Formula & Symmetry & System & Theory & Remark & Result \\
\hline
(010) Ga$_6$Ag$_5$Mg surface & C2/m & 8.8 Å film & r2SCAN+D3(BJ)-ATM & doubtful & average DOS within approximately ±0.2 eV of the Fermi level 0.322 states/eV per atom \\
PtLaAs & P6$_3$/mmc & neutral antisite platinum on the arsenic sublattice, 36-atom cell, from the pure elements & HSE & doubtful: it includes the strain energy of another functional's geometry & defect formation energy 1.55 eV \\
ordered BaS$_{0.8}$Te$_{0.2}$ & Immm & - & GGA-PBEsol & - & reciprocal of the direction-averaged inverse hole effective mass 0.586 m0 \\
(101) Pd$_3$NbMg$_2$ surface & P4/mmm & 11.3 Å film & GGA-PBEsol & - & average DOS within approximately ±0.2 eV of the Fermi level 0.586 states/eV per atom \\
(11-20) CaRbCl$_3$ surface & R3c & 15.1 Å film & GGA-PBEsol & - & ionization energy 7.15 eV \\
TiZrMgO$_5$ & Cmc2$_1$ & nitrogen-for-oxygen substitution (site 5 of 5), 5% N & MGGAC & - & net spin magnetization integrated over the cell 0.991 Bohr magnetons; maximum spin magnetic moment on a single atom 0.584 Bohr magnetons \\
(100) InRh$_3$ surface & Pmmn & 9.0 Å film & r²SCAN & - & work function Φ 4.75 eV \\
ZrGeO4 & C2/c & Sn substituting for Zr, 1 in 4 & HSE & - & calculated widest gap in the density of states around E$_F$ 4.679 eV; calculated energy of the lowest unoccupied state relative to the highest occupied state 4.679 eV \\